Calculations on CsGaSnS4 in #13 with HSE yield a theoretical smallest direct band-gap energy E_g,dir of 2.69 eV and a theoretical E_g^SOC of 2.41 eV. As measured, CsGaSnS4 (α, orthorhombic) has a band gap of 3.02 eV. As measured, CsGaSnS4 (β, cubic, Pa-3) has a band gap of 3.0 eV.

With r2SCAN's bands fitted to HSE06's (with spin-orbit coupling), we obtain for PdBr2 in Pnma a HSE06+SOC band gap of the bands used of 2.01 eV.